Calculated properties

* RbLaSn₂O₆ in P4/mmm, #123, (100)-plane biaxial strain: +1.5%, cell clamped out of plane: DFT (PBEsol) (remark: doubtful) hole mass (harmonic mean over directions) 2.658 m_e, energy relative to the unstrained cell 6.441 meV/atom